Within DFT (PBEsol), In5AsP3Sb [P1] is found to have a formation energy of -0.18 eV per atom.